Calculated properties

Mg7HgS6Se2 (space group P3m1) was studied in r2SCAN+rVV10, where its calculated energy band gap equals 1.75 eV.
Within HSE06, SnZn2SiO6 (space group R3) is found to have a calculated energy band gap of 4.08 eV.
Within HSE06, Ti6Sc2N (space group P-3m1) is found to have a calculated energy band gap of 0.00 eV.
Within HSE06, Au2GeO3 (space group Cc) is found to have a calculated energy band gap of 1.61 eV.
Pb4GeS2Se3 (space group R-3m) (-1% biaxial strain parallel to (11-20)) was studied in HISS, where its calculated energy band gap equals 0.69 eV.
Tl3Pt2 (space group P-3m1) was studied in LDA, where its calculated energy band gap equals 0.00 eV.
When BaAl2S4 (cubic, Pa-3) is measured, the band gap is 4.1 eV. Within HSE06, BaAl2S4 (space group I422) is found to have a calculated energy band gap of 4.93 eV.
Within HISS, ZnHgCaSi2 (space group I-4m2) is found to have a calculated energy band gap of 0.00 eV.
ScLu3Ge4 (space group Cm) (+2% biaxial strain parallel to (010)) was studied in PBEsol, where its calculated energy band gap equals 0.00 eV.
Within TM, VNbCs2S4 (space group P-6m2) is found to have a calculated energy band gap of 0.00 eV.
CuRhW2Nb4 (space group R-3m) was studied in HSE06, where its calculated energy band gap equals 0.00 eV.
Within GLLB-SC, C8H26Al2N4 (space group P-1) (external pressure of 1.5 GPa) is found to have a calculated energy band gap of 6.57 eV.
Within HSE06, NbPbCaNaO6 (space group F-43m) is found to have a calculated energy band gap of 3.66 eV.
Within LDA, Ge2Bi2S5 (space group P-3m1) (+1.2% biaxial strain parallel to (0001)) is found to have a calculated energy band gap of 0.16 eV.
SrSb2O4 (space group R-3m) was studied in r2SCAN+rVV10, where its calculated energy band gap equals 2.26 eV.
Zn6S2Te3Se (space group P1) (external pressure of 1 GPa) was studied in r2SCAN, where its calculated energy band gap equals 1.80 eV.
Sn2TiSc3N2 (space group P3m1) (+0.8% biaxial strain parallel to (0001)) was studied in LDA, where its calculated energy band gap equals 0.00 eV.
Within DD-RSH-CAM, CS2 (space group P42/mnm) (+0.75% biaxial strain parallel to (001)) is found to have a calculated energy band gap of 5.95 eV.
Within HSE06, InScAg2S4 (space group P2221) is found to have a calculated energy band gap of 2.44 eV.
AmSb (space group R-3m) was studied in SCAN+rVV10, where its calculated energy band gap equals 0.00 eV.
Within rVV10+SOC, Pt3VS3Se5 (space group P3m1) is found to have a calculated energy band gap of 0.00 eV.
NbLi3O4 (space group I4/mmm) was studied in M11, where its calculated energy band gap equals 8.05 eV.
ZnAl4As4S (space group R3m) was studied in rev-vdW-DF2, where its calculated energy band gap equals 1.34 eV.
Within r2SCAN, Cd2Sn4S3Te3 (space group P2/m) (lattice fixed to that of Sn4Ge2S3Te3) is found to have a calculated energy band gap of 0.00 eV.